According to LAK on r²SCAN geometries, an O atom (bonded to 2 In and 1 Zn; 3.36 Å from the defect) at an O vacancy (charge +2; the missing O was bonded to 2 In and 1 Ga; nearest metals Ga at 2.1 Å, In at 2.4 Å, In at 2.8 Å, Ga at 3.5 Å and In at 3.8 Å) in non-crystalline InGaZnO4 formed by cooling at 270 kelvin per picosecond (remark: such values missed their lab check; a learned potential made the glass; includes a lasting rearrangement of the glass) has a quadrupole coupling C_Q of ¹⁷O of 5.29 MHz.